DFT results

r2SCAN gives a vacancy of C next to interstitial H in 3C-SiC in F-43m (remark: the atom fills the vacancy) a pair binding energy for V_C^2+ + H_i^+ → (V_C–H_i)^3+ (> 0 is attractive) of 0.83 eV.